Simulation summary

compound, symmetry, theory, result
Au6Pd5, Cmmm, r2SCAN meta-GGA, Pd–Au nearest-neighbor distance 2.68 Å
C14H15FN2O2S, P-1, r2SCAN+rVV10, C–S nearest-neighbor distance 1.69 Å
ScGeSi, Cmcm, r2SCAN meta-GGA, distance between nearest silicon atoms 2.38 Å; distance between nearest germanium atoms 2.67 Å; Sc–Si nearest-neighbor distance 2.78 Å
AgPrAs2, Pnma, r2SCAN meta-GGA, distance between nearest arsenic atoms 2.58 Å; Ag–As nearest-neighbor distance 2.76 Å; Pr–As nearest-neighbor distance 3.06 Å
Sr2ZrF8, I-42m, r2SCAN meta-GGA, Zr–F nearest-neighbor distance 2.02 Å; Sr–F nearest-neighbor distance 2.34 Å
LiRh2Zn3, Cmmm, r2SCAN meta-GGA, Rh–Zn nearest-neighbor distance 2.51 Å; Li–Zn nearest-neighbor distance 2.58 Å
Cu2NbZrGe4, P4mm, r2SCAN meta-GGA, Cu–Ge nearest-neighbor distance 2.46 Å; distance between nearest germanium atoms 2.63 Å; Nb–Ge nearest-neighbor distance 2.75 Å; Zr–Ge nearest-neighbor distance 2.77 Å
BiRbCs2Cl6, P21/c, r2SCAN+rVV10, Bi–Cl nearest-neighbor distance 2.71 Å; Rb–Cl nearest-neighbor distance 3.13 Å; Cs–Cl nearest-neighbor distance 3.44 Å
Rh2NiSc, P4/mmm, r2SCAN meta-GGA, Ni–Rh nearest-neighbor distance 2.68 Å; Sc–Rh nearest-neighbor distance 2.68 Å
AlRuFeV, F-43m, r2SCAN meta-GGA, Fe–Al nearest-neighbor distance 2.52 Å; V–Fe nearest-neighbor distance 2.52 Å; V–Ru nearest-neighbor distance 2.52 Å
Rh4Ni3W, Pmma, r2SCAN meta-GGA, Ni–Rh nearest-neighbor distance 2.54 Å; W–Rh nearest-neighbor distance 2.62 Å
ordered W0.25Mo0.75, Cmmm, r2SCAN meta-GGA, distance between nearest molybdenum atoms 2.73 Å; distance between nearest tungsten atoms 2.73 Å